formula, space group, case, functional, remark, result
intermetallic Sc2NbZn, P4/mmm, "substitutional Mo on the Nb site (Mo_Nb), 1 out of 8", HISS, "doubtful: the average over energy may be far from the value at the Fermi level itself, and can even change the other way", density of states within about 0.4 eV of the Fermi level 0.541 states/eV per atom
Ga2Al4P3Sb3, Pm, "neutral Al-on-Sb antisite (Al_Sb) (next to 4 Al), 48-atom cell, chemical potentials of the pure elements", optB88-vdW, doubtful: it includes the strain energy of another functional's geometry, formation energy 1.60 eV
intermetallic Ta3Al, Cmcm, -, PET-MAD-S 1.6 (machine-learned potential), -, volume 17.4 Å³/atom
RhGaSe3, P21/m, "sheet, 3 layers", r2SCAN+D3(BJ), "doubtful: differences from other cells or methods may come from unequal k-meshes, smearings or other settings", cleavage energy 0.36 J/m2
intermetallic LaRh2Zn5(010) surface, Immm, 3.7 Å thick layer, r²SCAN, -, work function 3.95 eV
tantalum lead sulfide Ta3PbS6, P63/mcm, "substitutional Sb on the Ta site (Sb_Ta) (site 1 of 2), 1 out of 12", r²SCAN, -, density of states within about 0.4 eV of the Fermi level 0.297 states/eV per atom
intermetallic Sc2IrCu, P4/mmm, "neutral Cu-site vacancy (V_Cu), 32-atom cell, chemical potentials of the pure elements", GGA-PBEsol, -, formation energy 0.77 eV
ScTiPd6, P4/mmm, "Co substituting for Pd (next to 8 Pd and 4 Ti), 1 in 24", GGA-PBEsol, -, spin polarisation near the Fermi level -20.27 %; largest spin moment on one atom 1.562 μB
manganese aluminum silicide Mn2AlSi, I4/mmm, "(100)-oriented surface, 5.6 Å thick layer", r²SCAN, -, density of states within about 0.2 eV of the Fermi level 0.403 states/eV per atom; spin polarisation near the Fermi level -28.07 %; largest spin moment on one atom 3.634 μB
AgAuAl2STe3, P1, -, r²SCAN, doubtful: it includes the strain energy of another functional's geometry, energy of mixing from Ag2Al2STe3 and Au2Al2STe3 in the P1 structure 11.15 meV/atom
intermetallic PtNiCu2, I4/mmm, "neutral Ni-on-Cu antisite (Ni_Cu), 32-atom simulation cell", HISS, "doubtful: the cells may be in different spin or electronic states, so their differences needn't come from the stated change", density of states within about 0.4 eV of the Fermi level 0.231 states/eV per atom
NaSbS2, -, "(001) film, about 11 Å thick, with Tl for the outermost Na", HSEsol, -, calculated smallest direct gap 0.645 eV
tungsten molybdenum chromium nitride W3MoCrN5, P3m1, -, PBEsol+DMFT, -, largest lasting moment of a d shell in the paramagnet 1.472 μB; largest instantaneous moment of a d shell 2.410 μB
In2Ga4Te5Se, -, "neutral Ga-on-In antisite (Ga_In) (next to 1 Ga, 2 Se and 1 Te) in a sheet, 36-atom simulation cell", GGA-PBEsol, -, calculated widest gap near the Fermi level 1.441 eV; calculated gap between filled and empty levels 1.441 eV
Au4In3Sb, I4/mmm, "Al substituting for In (site 1 of 2), 1 in 12", PET-OMat-S (machine-learned potential), -, substitution energy -0.08 eV
Gd3Ag3Si2Ge, P-62m, -, GGA-PBEsol, -, density of states within about 0.4 eV of the Fermi level 0.314 states/eV per atom; spin polarisation near the Fermi level -24.94 %; largest spin moment on one atom 6.997 μB; energy of mixing from GdAgSi and GdAgGe in the P-62m structure 2.147 meV/atom